Relaxed structures from a DFT study of Ga on Sn's site in Zn2SnO4 (P4122)

They can include metastable forms and reference structures, such as a clean host or a free molecule. Learned potentials proposed many of the starting structures, and made any amorphous part.

A periodic cell (GaO64Sn15Zn32, charge -1), relaxed in r2SCAN with forces of up to 0.13 eV/Å left:
112
Lattice="6.133 6.133 -8.6148 6.133 -6.133 -8.6148 -6.133 6.133 -8.6148" pbc="T T T"
Zn 4.755 6.136 -23.696
O 6.079 4.569 -23.645
O 4.556 3.208 -21.625
O 4.562 6.074 -21.593
O 7.713 3.209 -21.456
Zn 6.136 4.768 -21.54
Zn 4.572 7.691 -20.46
O 2.936 4.567 -19.471
O 6.203 1.567 -19.355
Sn 7.569 3.068 -19.386
O 6.195 4.571 -19.439
O 9.068 1.583 -19.305
O 2.924 7.706 -19.301
O 2.94 1.566 -19.247
Zn 4.57 4.529 -18.289
O 1.625 0.099 -17.272
O 7.691 0.073 -17.29
Zn 6.06 1.375 -17.261
O 1.607 2.896 -17.296
O 7.713 2.934 -17.323
O 1.567 6.189 -17.279
O 1.576 9.059 -17.317
O 4.506 0.099 -17.193
O 10.706 0.072 -17.176
Zn 0.072 1.376 -17.204
Ga 3.065 1.422 -17.235
Sn 9.198 1.442 -17.233
O 4.523 2.896 -17.171
O 4.564 6.188 -17.186
Zn 0.003 7.504 -17.23
Sn 3.067 7.568 -17.231
Zn 1.559 4.529 -16.178
Zn 7.673 4.566 -16.15
O 3.191 1.565 -15.22
O 9.331 1.583 -15.162
O 3.209 7.706 -15.162
Zn 4.694 0.012 -15.138
O -0.07 1.568 -15.11
O 6.064 1.564 -15.139
Sn 4.655 3.043 -15.126
Sn -1.436 3.068 -15.077
Zn -1.381 6.136 -15.075
Zn 4.752 6.12 -15.081
O -0.06 7.699 -15.131
Sn -1.431 9.203 -15.077
O 6.066 -1.558 -15.029
O 9.336 -1.577 -14.996
O 6.053 4.55 -15.029
O -0.064 4.571 -15.025
O 3.193 4.567 -14.998
Zn 1.597 1.562 -14.045
Zn 7.667 1.564 -14.013
Zn 1.562 7.692 -14.003
O 4.558 -2.926 -13.012
O 4.567 -0.062 -12.984
O -1.581 3.209 -13.007
O 4.548 3.2 -13.028
O -1.574 6.081 -12.972
O 4.563 6.076 -12.975
Sn 3.07 -1.433 -12.929
Zn 6.137 -1.376 -12.924
Sn 9.197 -1.438 -12.922
O 1.574 -0.052 -12.877
O 7.703 -0.055 -12.876
Sn 3.07 4.694 -12.934
Zn -0.003 4.767 -12.922
Zn 6.128 4.753 -12.925
O 1.571 6.074 -12.872
O 7.718 -2.931 -12.823
O 1.577 3.207 -12.839
O 7.706 3.206 -12.838
Zn 4.577 1.56 -11.865
Zn -1.597 7.696 -11.804
O 2.933 -1.573 -10.857
O -3.201 4.538 -10.86
O 2.929 4.555 -10.858
O 6.211 -1.584 -10.821
Zn 1.38 0.002 -10.775
Zn 7.512 -0.014 -10.769
Sn 1.429 3.067 -10.772
Sn 7.563 3.066 -10.769
O 0.054 4.569 -10.819
O 6.197 4.573 -10.82
Zn 1.378 6.136 -10.769
O 6.2 -4.571 -10.713
Sn 7.607 -3.093 -10.726
O 0.059 1.564 -10.717
O 2.93 1.58 -10.687
O 6.191 1.561 -10.719
Zn 4.591 -1.567 -9.699
Zn -1.577 4.624 -9.666
Zn 4.579 4.588 -9.691
O 1.569 0.06 -8.667
O 1.576 2.93 -8.703
O 4.562 0.06 -8.567
Zn -0.004 1.37 -8.617
Sn 3.065 1.44 -8.617
O 4.553 -3.199 -8.526
O -1.576 2.927 -8.534
O 4.556 2.929 -8.532
Zn -4.556 4.623 -7.57
Zn 1.55 4.59 -7.544
O -0.06 1.562 -6.515
O 3.204 1.581 -6.548
Sn -1.432 3.066 -6.466
O 3.199 -1.574 -6.378
O -2.932 4.539 -6.376
Zn 1.555 1.56 -5.371
Sn 3.062 -1.432 -4.307
O 1.565 -0.062 -4.251
Zn -1.534 1.564 -3.225
Zn 1.434 0.01 -2.096

A periodic cell (GaO64Sn15Zn32, charge +1), relaxed in r2SCAN with forces of up to 0.13 eV/Å left:
112
Lattice="6.133 6.133 -8.6148 6.133 -6.133 -8.6148 -6.133 6.133 -8.6148" pbc="T T T"
Zn 4.775 6.135 -23.718
O 4.557 3.211 -21.628
O 4.575 6.077 -21.623
Zn 6.139 4.766 -21.541
O 7.71 3.195 -21.442
Zn 4.567 7.676 -20.467
O 2.935 4.57 -19.483
Sn 7.567 3.066 -19.387
O 6.198 4.569 -19.445
O 6.165 1.567 -19.263
O 9.064 1.577 -19.293
O 2.923 7.696 -19.305
O 2.944 1.615 -19.205
Zn 4.58 4.577 -18.325
O 7.644 0.103 -17.262
O 1.553 2.917 -17.309
O 7.727 2.956 -17.313
O 1.561 6.17 -17.29
O 1.582 9.029 -17.324
O 10.752 0.103 -17.2
Sn 9.198 1.434 -17.232
Zn 6.186 1.571 -17.194
Ga 3.064 1.741 -17.231
O 4.575 2.916 -17.154
O 4.568 6.169 -17.172
Zn 0.003 7.503 -17.23
Sn 3.065 7.536 -17.231
Zn 1.55 4.578 -16.136
Zn 1.6 10.564 -16.07
O 3.186 1.615 -15.257
O 6.008 1.525 -15.179
O -0.035 1.568 -15.199
O 9.333 1.577 -15.169
O 3.207 7.695 -15.157
O 5.999 -1.505 -15.086
Zn 4.594 0.026 -15.078
Sn -1.437 3.066 -15.074
Sn 4.67 3.075 -15.062
Zn -1.375 6.148 -15.07
Zn 4.76 6.127 -15.068
O -0.05 7.708 -15.129
Sn -1.433 9.2 -15.081
O 9.341 -1.566 -15.015
O -0.068 4.569 -15.017
O 3.195 4.569 -14.977
O 6.069 4.554 -15.017
O -0.043 10.704 -15.049
O 3.204 -1.622 -14.933
Zn 1.581 1.561 -14.029
Zn 7.656 1.556 -14.029
Zn 1.564 7.678 -13.994
O 4.588 -2.933 -12.983
Zn 6.131 -1.352 -12.952
O 4.552 -0.048 -12.976
O -1.58 3.194 -13.018
O 4.551 3.213 -12.994
O -1.581 6.073 -12.962
O 4.569 6.078 -12.954
O 7.712 -2.921 -12.854
Sn 3.079 -1.449 -12.886
Sn 9.201 -1.425 -12.941
O 1.579 -0.059 -12.885
O 7.695 -0.055 -12.894
O 7.675 3.199 -12.864
Sn 3.06 4.71 -12.903
Zn -0.009 4.765 -12.92
Zn 6.133 4.781 -12.896
O 1.573 3.21 -12.834
O 1.555 6.078 -12.84
Zn 4.561 1.561 -11.838
Zn -1.584 7.695 -11.818
O -3.207 4.512 -10.913
Sn 7.595 -3.057 -10.786
O 2.924 -1.574 -10.836
O 6.193 -1.58 -10.831
Zn 1.372 0.015 -10.776
Zn 7.502 -0.006 -10.78
Sn 1.432 3.067 -10.765
Sn 7.56 3.052 -10.787
O 0.041 4.57 -10.798
O 2.922 4.567 -10.832
O 6.263 4.629 -10.761
Zn -4.597 6.161 -10.77
O 6.255 -4.607 -10.668
O 0.048 1.574 -10.717
O 2.919 1.579 -10.685
O 6.184 1.564 -10.721
Zn 1.356 6.136 -10.745
Zn -1.602 4.431 -9.777
Zn 4.577 -1.525 -9.693
Zn 4.596 4.582 -9.692
Zn 6.077 -4.562 -8.654
O 1.565 0.075 -8.673
O 1.569 2.937 -8.698
O 4.564 0.075 -8.559
Zn -0.006 1.37 -8.616
Sn 3.064 1.452 -8.617
O -3.842 5.97 -8.621
O -2.293 5.971 -8.61
O 4.536 -3.178 -8.533
O -1.585 2.896 -8.523
O 4.561 2.936 -8.534
Zn 1.553 -1.525 -7.539
Zn 1.533 4.583 -7.541
O -0.055 1.564 -6.511
O 3.211 1.58 -6.549
O 3.206 -1.575 -6.396
Sn -1.431 3.052 -6.445
Zn 1.569 1.561 -5.395
Sn 3.051 -1.45 -4.347
O 1.579 -0.048 -4.256
Zn -1.526 1.556 -3.204

A periodic cell (GaO64Sn15Zn32, atomic moments summing to 0.9 μB), relaxed in r2SCAN with forces of up to 0.11 eV/Å left:
112
Lattice="6.133 6.133 -8.6148 6.133 -6.133 -8.6148 -6.133 6.133 -8.6148" pbc="T T T"
Zn 4.75 6.134 -23.689
O 6.076 4.572 -23.643
O 4.554 3.209 -21.623
O 4.561 6.074 -21.593
O 7.713 3.208 -21.461
Zn 6.135 4.767 -21.539
Zn 4.573 7.689 -20.456
O 2.935 4.556 -19.467
Sn 7.568 3.068 -19.397
O 6.196 4.567 -19.44
O 6.199 1.563 -19.339
O 9.066 1.58 -19.299
O 2.922 7.708 -19.301
O 2.937 1.556 -19.239
Zn 4.576 4.541 -18.296
O 1.625 0.11 -17.265
O 7.677 0.074 -17.284
Zn 6.072 1.398 -17.256
O 1.6 2.89 -17.296
O 7.7 2.92 -17.319
O 1.567 6.185 -17.283
O 1.578 9.064 -17.316
O 4.506 0.111 -17.2
O 10.721 0.073 -17.182
Zn 0.059 1.399 -17.21
Sn 9.199 1.435 -17.233
Ga 3.066 1.461 -17.232
O 4.53 2.892 -17.171
O 4.565 6.185 -17.181
Zn 0.002 7.502 -17.229
Sn 3.066 7.563 -17.231
Zn 1.554 4.54 -16.17
Zn 7.673 4.572 -16.148
O 3.192 1.558 -15.226
O 9.332 1.58 -15.168
O 3.21 7.708 -15.163
Zn 4.686 0.017 -15.124
O -0.066 1.563 -15.126
O 6.062 1.563 -15.149
Sn 4.659 3.043 -15.111
Sn -1.436 3.068 -15.068
Zn -1.383 6.135 -15.075
Zn 4.751 6.124 -15.081
O -0.061 7.697 -15.133
Sn -1.432 9.2 -15.076
O 3.2 -1.584 -14.998
O 9.337 -1.573 -14.998
O 6.055 -1.545 -15.034
O 6.053 4.549 -15.025
O -0.065 4.567 -15.023
O 3.195 4.557 -15
Zn 1.591 1.563 -14.038
Zn 7.666 1.562 -14.01
Zn 1.56 7.691 -14.007
O 4.556 -2.924 -13.013
O 4.568 -0.06 -12.99
O -1.581 3.206 -13.004
O 4.553 3.2 -13.02
O -1.574 6.083 -12.971
O 4.566 6.075 -12.976
Sn 3.066 -1.431 -12.927
Zn 6.136 -1.382 -12.925
Sn 9.194 -1.437 -12.922
O 1.572 -0.051 -12.878
O 7.7 -0.057 -12.875
Sn 3.071 4.697 -12.93
Zn 6.128 4.747 -12.924
Zn -0.004 4.767 -12.923
O 1.571 6.074 -12.872
O 7.713 -2.933 -12.831
O 1.578 3.209 -12.841
O 7.709 3.209 -12.838
Zn 4.578 1.556 -11.855
Zn -1.591 7.697 -11.81
O 2.933 -1.58 -10.854
O -3.2 4.549 -10.852
O 2.929 4.56 -10.854
O 6.21 -1.584 -10.824
Zn 1.382 0.001 -10.774
Zn 7.513 -0.01 -10.769
Sn 1.431 3.066 -10.772
Sn 7.563 3.067 -10.769
O 0.057 4.572 -10.821
O 6.211 4.589 -10.815
Zn 1.382 6.134 -10.777
O 6.203 -4.572 -10.703
Sn 7.604 -3.089 -10.742
O 0.061 1.564 -10.716
O 2.929 1.579 -10.688
O 6.193 1.564 -10.717
Zn 4.59 -1.562 -9.701
Zn -1.562 4.608 -9.677
Zn 4.584 4.573 -9.697
O 1.568 0.055 -8.67
O 1.577 2.928 -8.704
O 4.563 0.055 -8.565
Zn -0.002 1.369 -8.618
Sn 3.066 1.434 -8.618
O 4.565 -3.214 -8.532
O -1.579 2.931 -8.535
O 4.555 2.927 -8.531
Zn -4.571 4.607 -7.558
Zn 1.547 4.575 -7.539
O -0.06 1.564 -6.517
O 3.205 1.579 -6.548
Sn -1.431 3.067 -6.467
O 3.198 -1.581 -6.381
Zn 1.556 1.556 -5.381
Sn 3.066 -1.431 -4.308
O 1.563 -0.061 -4.245
Zn -1.534 1.562 -3.227
Zn 1.446 0.015 -2.111

A periodic cell (GaO160Sn39Zn80, charge -1), relaxed in r2SCAN:
280
Lattice="6.133 12.266 -8.6148 6.133 12.266 8.6148 12.266 -6.133 -8.6148" pbc="T T T"
Zn 17.029 6.133 -15.079
O 18.329 7.698 -15.1
O 16.822 3.201 -13.008
O 16.83 6.068 -12.972
O 16.815 9.34 -13.001
Sn 15.333 4.694 -12.924
O 13.832 6.069 -12.872
Zn 18.401 10.887 -12.925
O 13.84 9.334 -12.837
O 19.974 9.333 -12.841
Zn 16.844 7.692 -11.853
O 15.191 4.553 -10.853
O 15.188 10.686 -10.852
Zn 13.643 -0.017 -10.761
Sn 13.7 3.058 -10.77
O 12.326 4.561 -10.823
Zn 13.643 6.13 -10.77
Sn 13.69 9.2 -10.767
Sn 19.832 9.194 -10.776
O 12.315 10.695 -10.817
O 18.457 10.697 -10.82
Zn 19.777 12.263 -10.769
Sn 13.743 -3.094 -10.712
O 12.327 1.56 -10.715
O 15.197 1.579 -10.685
O 12.324 7.691 -10.717
O 15.192 7.712 -10.687
O 18.455 7.696 -10.712
O 18.46 13.832 -10.716
O 21.33 13.842 -10.684
Zn 10.703 4.577 -9.699
Zn 16.839 4.575 -9.696
Zn 16.835 10.713 -9.697
Zn 10.692 10.763 -9.663
O 13.833 0.058 -8.661
O 13.846 2.923 -8.699
O 13.832 6.192 -8.669
O 7.71 9.059 -8.697
O 13.844 9.06 -8.697
O 13.809 12.331 -8.671
O 19.964 12.326 -8.666
O 19.976 15.191 -8.699
Zn 12.349 -4.751 -8.574
O 10.701 0.058 -8.562
Zn 12.272 1.369 -8.612
Sn 15.337 1.424 -8.615
O 10.699 6.191 -8.564
O 16.832 6.191 -8.561
Zn 12.263 7.513 -8.615
Zn 18.401 7.508 -8.612
Sn 9.2 7.571 -8.618
Sn 15.333 7.568 -8.617
O 16.822 12.327 -8.56
O 7.762 12.367 -8.649
O 10.633 12.364 -8.572
Zn 12.182 13.64 -8.645
Zn 18.391 13.642 -8.618
Sn 15.31 13.697 -8.608
Sn 21.468 13.699 -8.614
O 10.688 2.928 -8.533
O 10.69 9.061 -8.533
O 16.822 9.062 -8.531
O 16.815 15.19 -8.534
Zn 13.827 -1.598 -7.556
Zn 7.706 10.758 -7.569
Zn 7.685 4.57 -7.544
Zn 13.823 4.57 -7.544
Zn 13.808 10.717 -7.54
Zn 19.955 10.703 -7.54
Zn 19.957 16.839 -7.543
O 9.323 13.83 -6.597
O 9.337 -4.556 -6.547
Sn 10.835 -3.065 -6.458
Zn 10.89 -0.004 -6.461
O 9.338 1.576 -6.547
O 12.206 1.567 -6.512
O 15.475 1.579 -6.544
Sn 10.832 3.065 -6.463
Zn 10.888 6.132 -6.463
Zn 17.026 6.133 -6.458
O 6.074 7.691 -6.514
O 9.345 7.699 -6.545
O 12.208 7.697 -6.513
O 15.473 7.707 -6.547
O 18.344 7.7 -6.511
Sn 4.71 9.201 -6.465
Sn 10.833 9.202 -6.463
Sn 16.966 9.198 -6.46
Zn 10.82 12.274 -6.522
Zn 17.022 12.263 -6.457
O 12.195 13.822 -6.52
O 15.468 13.839 -6.539
O 18.339 13.831 -6.516
O 21.608 13.844 -6.545
Sn 10.789 15.302 -6.51
Sn 16.96 15.328 -6.466
Zn 17.02 18.395 -6.462
O 9.333 -1.579 -6.377
O 12.206 -1.563 -6.404
O 9.336 4.552 -6.379
O 12.207 4.566 -6.41
O 15.472 4.553 -6.378
O 6.082 10.697 -6.411
O 9.328 10.665 -6.371
O 12.194 10.708 -6.412
O 15.467 10.685 -6.379
O 18.341 10.697 -6.404
O 12.187 16.81 -6.417
O 15.467 16.818 -6.381
O 18.338 16.829 -6.411
O 21.605 16.817 -6.379
Zn 13.83 1.55 -5.391
Zn 7.69 1.552 -5.386
Zn 7.697 7.687 -5.392
Zn 13.829 7.688 -5.389
Zn 7.731 13.818 -5.427
Zn 13.796 13.817 -5.4
Zn 19.961 13.813 -5.389
Zn 19.963 19.953 -5.392
O 10.698 -0.061 -4.358
O 4.555 3.197 -4.384
O 10.69 3.206 -4.392
O 16.824 3.205 -4.389
O 4.565 6.07 -4.364
O 10.7 6.069 -4.36
O 16.832 6.076 -4.361
O 10.69 9.334 -4.39
O 16.819 9.332 -4.391
O 10.693 12.204 -4.366
O 16.844 12.196 -4.357
O 10.68 15.463 -4.411
O 16.822 15.47 -4.394
O 10.701 18.333 -4.358
O 16.828 18.335 -4.361
Zn 6.123 -1.371 -4.299
Sn 9.196 -1.435 -4.308
O 7.698 -0.063 -4.255
Sn 9.196 4.698 -4.308
Sn 15.337 4.699 -4.307
Zn 6.129 4.751 -4.301
Zn 12.267 4.755 -4.307
O 7.698 6.072 -4.255
O 13.833 6.071 -4.255
Sn 9.199 10.832 -4.31
Sn 15.335 10.83 -4.307
Zn 6.139 10.892 -4.315
Zn 12.261 10.906 -4.325
Zn 18.41 10.861 -4.289
O 7.7 12.208 -4.253
O 13.838 12.206 -4.251
O 19.966 12.202 -4.254
Sn 9.199 16.956 -4.316
Zn 12.255 16.99 -4.327
Sn 15.325 16.961 -4.311
Zn 18.398 17.02 -4.309
O 13.821 18.328 -4.26
O 13.834 -0.06 -4.249
O 7.714 3.201 -4.228
O 13.848 3.203 -4.224
O 7.711 9.331 -4.223
O 13.844 9.336 -4.226
O 19.983 9.331 -4.197
O 13.845 15.461 -4.225
O 19.977 15.466 -4.226
Zn 10.708 13.828 -3.25
Zn 4.529 1.549 -3.179
Zn 10.707 1.558 -3.231
Zn 4.577 7.685 -3.233
Zn 10.713 7.693 -3.236
Zn 16.878 7.689 -3.215
Zn 16.846 13.82 -3.238
Zn 10.712 19.954 -3.237
Zn 16.839 19.959 -3.233
Sn 7.561 3.061 -2.155
Sn 13.704 3.065 -2.154
O 2.934 4.569 -2.23
O 6.191 4.565 -2.205
O 9.061 4.553 -2.239
O 12.33 4.566 -2.206
O 15.201 4.553 -2.235
Zn 7.504 6.125 -2.151
Zn 13.653 6.133 -2.152
Sn 7.566 9.196 -2.157
Sn 13.704 9.196 -2.157
O 6.192 10.697 -2.208
O 9.061 10.684 -2.236
O 12.327 10.696 -2.211
O 15.198 10.685 -2.235
O 18.477 10.678 -2.196
Zn 7.511 12.265 -2.159
Zn 13.641 12.262 -2.156
Sn 13.697 15.325 -2.157
O 9.059 16.819 -2.239
O 12.322 16.824 -2.211
O 15.191 16.816 -2.24
Zn 13.635 18.393 -2.159
Sn 13.701 21.465 -2.152
Zn 7.499 -0.004 -2.148
O 6.199 1.56 -2.122
O 9.064 1.577 -2.069
O 6.193 7.697 -2.099
O 9.063 7.707 -2.071
O 12.329 7.695 -2.101
O 15.201 7.708 -2.076
O 18.471 7.692 -2.087
O 9.063 13.842 -2.069
O 12.321 13.828 -2.102
O 15.197 13.841 -2.073
O 12.325 19.963 -2.099
O 15.191 19.964 -2.075
O 2.941 1.565 -2.007
Zn 4.567 4.529 -1.051
Zn 10.705 4.572 -1.082
Zn 16.86 4.588 -1.073
Zn 10.708 10.71 -1.084
Zn 16.86 10.698 -1.077
Zn 10.704 16.84 -1.083
O 1.605 2.9 -0.053
O 7.71 2.931 -0.091
O 7.704 6.19 -0.051
O 13.848 6.193 -0.054
O 7.713 9.056 -0.085
O 13.848 9.054 -0.086
O 7.699 12.322 -0.056
O 13.832 12.323 -0.056
O 7.71 15.193 -0.088
O 13.844 15.189 -0.087
O 13.835 18.455 -0.055
Ga 3.065 1.424 0.006
O 4.572 6.188 0.049
Zn 6.134 7.502 0.001
Zn 12.278 7.505 0.002
Sn 9.204 7.562 -0.003
Sn 15.358 7.567 -0.009
Zn 12.265 13.641 -0.001
Sn 9.199 13.698 0.001
Sn 15.335 13.695 -0.004
Zn 12.27 19.775 0.001
O 4.526 2.896 0.061
O 10.707 6.19 0.052
O 16.858 6.2 0.059
O 4.556 9.061 0.084
O 10.691 9.06 0.082
O 16.822 9.069 0.092
O 10.699 12.323 0.055
O 10.686 15.194 0.089
O 10.7 18.456 0.053
O 10.689 21.327 0.082
Zn 7.673 4.562 1.072
Zn 7.687 10.704 1.073
Zn 13.82 10.701 1.069
Zn 4.752 6.115 2.149
O 6.072 7.692 2.101
O 9.341 7.707 2.068
O 12.206 7.695 2.1
O 9.333 13.841 2.071
O 12.207 13.829 2.096
O 3.197 4.568 2.235
Sn 4.705 9.197 2.156
Sn 10.834 9.199 2.153
O 6.076 10.699 2.213
O 9.335 10.683 2.236
O 12.207 10.699 2.208
Zn 10.885 12.265 2.161
Sn 10.828 15.326 2.164
O 9.334 16.817 2.242
O 12.205 16.826 2.209
Zn 10.885 18.393 2.156
Zn 7.692 7.683 3.227
Zn 7.691 13.827 3.258
O 10.687 9.334 4.22
Sn 9.196 10.831 4.309
Zn 6.138 10.905 4.331
O 10.694 12.208 4.256
Sn 9.199 16.955 4.32
O 7.709 9.329 4.389
O 7.704 12.205 4.374
O 6.209 10.708 6.416
O 9.07 10.665 6.372
Zn 7.579 12.278 6.532

A periodic cell (GaO160Sn39Zn80, charge +1), relaxed in r2SCAN:
280
Lattice="6.133 12.266 -8.6148 6.133 12.266 8.6148 12.266 -6.133 -8.6148" pbc="T T T"
O 18.36 7.71 -15.185
Zn 17.037 6.142 -15.088
O 16.835 3.216 -13.017
O 16.845 6.079 -12.992
O 16.808 9.337 -12.992
Sn 15.34 4.707 -12.93
O 13.838 6.078 -12.871
Zn 18.39 10.898 -12.912
O 13.832 9.349 -12.826
O 19.973 9.332 -12.846
Zn 16.837 7.682 -11.838
O 15.198 4.559 -10.861
Zn 13.644 0.003 -10.769
Sn 13.705 3.067 -10.775
O 12.33 4.567 -10.83
Zn 13.645 6.132 -10.769
Sn 13.696 9.199 -10.756
Sn 19.826 9.193 -10.773
O 12.309 10.704 -10.792
O 15.177 10.698 -10.838
O 18.454 10.699 -10.822
Zn 19.772 12.266 -10.764
O 12.329 1.567 -10.719
O 15.201 1.583 -10.685
O 12.32 7.702 -10.711
O 15.19 7.714 -10.68
O 18.453 7.695 -10.714
O 18.458 13.836 -10.711
O 21.327 13.841 -10.687
Zn 10.664 10.555 -9.778
Zn 10.709 4.567 -9.704
Zn 16.837 4.58 -9.694
Zn 16.838 10.701 -9.693
O 13.833 0.064 -8.669
O 13.848 2.931 -8.702
O 13.836 6.191 -8.668
O 7.721 9.03 -8.704
O 13.844 9.067 -8.689
O 19.966 12.326 -8.666
O 19.98 15.19 -8.696
Zn 12.203 -4.549 -8.641
O 10.701 0.065 -8.561
Zn 12.266 1.384 -8.616
Sn 15.337 1.44 -8.612
O 10.708 6.174 -8.558
O 16.832 6.192 -8.559
Sn 9.202 7.533 -8.616
Zn 12.272 7.497 -8.61
Zn 18.399 7.508 -8.612
Sn 15.335 7.567 -8.608
O 8.427 12.099 -8.617
O 9.977 12.097 -8.607
O 16.821 12.319 -8.561
O 13.769 12.37 -8.648
Zn 18.401 13.639 -8.615
Sn 15.337 13.699 -8.615
Sn 21.469 13.699 -8.619
Zn 12.328 13.837 -8.577
O 10.688 2.927 -8.535
O 10.685 9.028 -8.523
O 16.821 9.061 -8.527
O 16.824 15.189 -8.535
Zn 13.807 -1.532 -7.52
Zn 7.686 4.56 -7.542
Zn 13.832 4.574 -7.534
Zn 13.801 10.725 -7.535
Zn 19.952 10.703 -7.544
Zn 19.956 16.832 -7.54
Zn 7.738 10.562 -7.449
O 12.146 13.79 -6.559
O 9.321 13.875 -6.638
O 9.344 -4.553 -6.544
Zn 10.88 0.008 -6.457
O 9.34 1.577 -6.547
O 12.208 1.566 -6.514
O 15.477 1.587 -6.541
Sn 10.837 3.066 -6.465
Zn 10.895 6.128 -6.457
Zn 17.028 6.133 -6.457
O 6.082 7.706 -6.518
O 9.342 7.702 -6.542
O 12.216 7.701 -6.51
O 15.478 7.706 -6.539
O 18.341 7.701 -6.511
Sn 4.704 9.204 -6.471
Sn 16.966 9.197 -6.456
O 12.133 10.763 -6.469
Zn 10.727 12.293 -6.452
Zn 17.019 12.263 -6.46
O 15.457 13.847 -6.549
O 18.335 13.827 -6.516
O 21.611 13.848 -6.547
Sn 10.8 15.337 -6.454
Sn 16.964 15.331 -6.464
Zn 17.027 18.399 -6.461
Sn 10.819 -3.055 -6.435
O 9.325 -1.575 -6.364
O 12.195 -1.562 -6.395
O 9.337 4.55 -6.379
O 12.213 4.566 -6.403
O 15.481 4.559 -6.368
Sn 10.84 9.19 -6.448
O 6.093 10.709 -6.436
O 15.46 10.684 -6.381
O 18.338 10.7 -6.404
O 12.199 16.814 -6.411
O 15.477 16.824 -6.378
O 18.342 16.828 -6.409
O 21.619 16.833 -6.39
O 9.339 10.645 -6.313
Zn 7.695 1.549 -5.393
Zn 13.828 1.561 -5.386
Zn 7.696 7.681 -5.382
Zn 13.836 7.685 -5.383
Zn 7.711 13.819 -5.409
Zn 13.798 13.813 -5.406
Zn 19.96 13.82 -5.392
Zn 19.958 19.963 -5.379
O 10.69 -0.055 -4.353
O 4.552 3.199 -4.381
O 10.688 3.208 -4.392
O 16.84 3.216 -4.376
O 4.569 6.077 -4.365
O 10.705 6.07 -4.362
O 10.714 9.334 -4.373
O 16.825 9.335 -4.38
O 10.68 12.217 -4.359
O 16.83 12.203 -4.362
O 10.677 15.464 -4.392
O 16.821 15.47 -4.395
O 10.696 18.334 -4.362
O 16.834 18.333 -4.364
Zn 6.121 -1.368 -4.305
Sn 9.188 -1.421 -4.295
O 13.826 -0.056 -4.251
Sn 9.201 4.701 -4.311
Sn 15.346 4.703 -4.298
Zn 6.133 4.757 -4.31
Zn 12.275 4.754 -4.305
O 7.7 6.07 -4.252
O 16.85 6.077 -4.342
Sn 9.207 10.815 -4.261
Sn 15.327 10.832 -4.312
Zn 6.141 10.89 -4.306
Zn 12.257 10.907 -4.329
Zn 18.399 10.889 -4.306
O 7.709 12.204 -4.263
O 13.821 12.205 -4.271
O 19.965 12.204 -4.253
Sn 9.19 16.968 -4.303
Zn 12.263 17.02 -4.309
Sn 15.33 16.96 -4.311
Zn 18.404 17.022 -4.312
O 13.831 18.336 -4.258
O 7.683 -0.052 -4.23
O 7.711 3.196 -4.226
O 13.856 3.208 -4.22
O 13.844 6.074 -4.247
O 7.712 9.33 -4.213
O 13.834 9.345 -4.236
O 19.983 9.331 -4.219
O 13.834 15.461 -4.239
O 19.988 15.473 -4.233
Zn 4.549 1.557 -3.195
Zn 10.715 1.566 -3.234
Zn 4.579 7.699 -3.239
Zn 10.717 7.68 -3.222
Zn 16.876 7.687 -3.211
Zn 10.699 13.826 -3.216
Zn 16.844 13.827 -3.237
Zn 16.843 19.95 -3.242
Zn 10.704 19.956 -3.238
Sn 7.573 3.069 -2.168
Sn 13.707 3.068 -2.152
O 2.935 4.568 -2.234
O 6.199 4.565 -2.211
O 9.066 4.551 -2.242
O 12.335 4.569 -2.205
O 15.213 4.557 -2.226
Zn 7.516 6.134 -2.154
Zn 13.66 6.131 -2.154
Sn 13.7 9.201 -2.162
Sn 19.864 9.205 -2.156
O 6.192 10.7 -2.208
O 9.06 10.683 -2.21
O 12.325 10.7 -2.215
O 15.187 10.696 -2.245
O 18.464 10.682 -2.202
Zn 7.505 12.266 -2.151
Zn 13.638 12.265 -2.158
Sn 13.694 15.324 -2.164
O 9.053 16.818 -2.236
O 12.32 16.826 -2.214
O 15.19 16.812 -2.244
Zn 13.636 18.39 -2.159
Sn 13.698 21.455 -2.164
Zn 7.494 0.004 -2.13
O 9.054 1.574 -2.068
O 6.189 7.693 -2.097
O 9.062 7.71 -2.069
O 12.339 7.691 -2.098
O 15.215 7.723 -2.066
Sn 7.557 9.194 -2.145
O 9.053 13.84 -2.068
O 12.321 13.828 -2.103
O 15.192 13.84 -2.078
O 12.321 19.966 -2.104
O 15.196 19.968 -2.074
O 2.943 1.611 -1.967
O 6.166 1.568 -2.033
O 18.519 7.659 -2.048
Zn 4.586 4.596 -1.09
Zn 10.712 4.575 -1.083
Zn 16.868 4.598 -1.073
Zn 10.724 10.707 -1.065
Zn 16.83 10.737 -1.094
Zn 10.703 16.839 -1.08
O 1.553 2.92 -0.065
O 7.739 2.966 -0.086
O 7.702 6.199 -0.054
O 13.853 6.185 -0.054
O 7.71 9.054 -0.08
O 13.843 9.059 -0.086
O 7.698 12.326 -0.053
O 13.833 12.324 -0.057
O 7.708 15.191 -0.086
O 13.841 15.189 -0.091
O 13.828 18.441 -0.06
Ga 3.066 1.734 0.006
O 16.9 6.245 0.042
Zn 6.132 7.511 0.003
Zn 12.274 7.499 -0.003
Sn 9.206 7.566 -0.001
Sn 15.33 7.571 0
Zn 12.267 13.644 -0.001
Sn 9.2 13.698 0
Sn 15.331 13.7 -0.006
Zn 12.268 19.767 -0.003
O 4.579 2.917 0.072
O 4.566 6.191 0.059
O 10.705 6.189 0.053
O 4.559 9.066 0.089
O 10.699 9.055 0.08
O 16.791 9.107 0.096
O 10.703 12.327 0.054
O 10.686 15.195 0.086
O 10.702 18.457 0.053
O 10.693 21.334 0.077
Zn 7.699 4.607 1.094
Zn 7.681 10.705 1.065
Zn 13.82 10.708 1.07
O 6.075 7.695 2.102
O 9.349 7.711 2.068
O 12.219 7.695 2.095
Sn 10.848 9.197 2.145
O 9.342 13.839 2.069
O 12.21 13.833 2.1
O 3.194 4.566 2.236
Zn 4.755 6.137 2.157
Sn 4.712 9.205 2.162
O 6.082 10.706 2.219
O 9.344 10.683 2.213
O 12.209 10.704 2.21
Zn 10.894 12.271 2.154
Sn 10.832 15.328 2.159
O 9.336 16.818 2.237
O 12.205 16.831 2.211
Zn 10.893 18.401 2.151
Zn 7.697 7.684 3.219
Zn 7.697 13.823 3.217
O 10.692 9.334 4.214
Sn 9.194 10.818 4.264
Zn 6.143 10.907 4.337
O 10.689 12.21 4.268
Sn 9.203 16.968 4.304
O 7.691 9.336 4.376
O 7.719 12.218 4.367
O 9.064 10.646 6.316
O 6.271 10.763 6.476
Zn 7.672 12.293 6.462
